Q: What does r²SCAN+rVV10 give for Sb in Pm-3m, No. 221?
A: The Fermi-level density of states is 0.46 per eV per atom.

Q: What does DFT-r2SCAN give for Ba2PtIn in Amm2, No. 38?
A: The Fermi-level density of states is 0.87 per eV per atom.